Simulation summary

Formula, Symmetry, Case, measured, Functional, Result
PdIn, Pm-3m, +0.8% uniaxial deformation along [110], -, WC, mean density of states in a window of roughly ±0.2 eV centred on EF 0.366 states/eV per atom; average electron speed at the Fermi level 9.606 10⁵ m/s
Ag2InBO4, I-4, -, -, DFT (PBEsol), cell volume per atom 12.3 Å^3/atom
SrMgAu5, I-4m2, -, -, DFT (PBEsol), enthalpy of formation -0.53 eV atom⁻¹
Ta3MoW4, P4/mmm, -, -, DFT (PBEsol), K0 274 GPa
Cs2NaScH6, Fm-3m, -, -, PET-MAD-S 1.6+D3(BJ) (machine-learned potential), polycrystalline longitudinal elastic wave velocity vl 3.694 km s⁻¹; vt (polycrystal) 2.321 km s⁻¹; Debye temperature ΘD from the average sound velocity 293.2 K
B3N2P, I-4m2, -, -, PET-MAD-S 1.6 (machine-learned potential), "lowest optical phonon frequency at Γ (imaginary shown as negative) 377.5 cm^-1; κl,avg (300 K) 165.0 W/mK; κph(300 K) perpendicular to the c axis 192.6 W/mK; κl,avg (300 K, no isotope scattering) 180.3 W/mK"
MoIr, P4/mmm, -, "MoIr (Pmma): band gap 0 eV (a metal, no gap)", MS-B86bl, calculated band gap 0.00 eV
Cd5S2Se2Te, Imm2, -, -, hybrid DFT (HSE06), calculated band gap 1.36 eV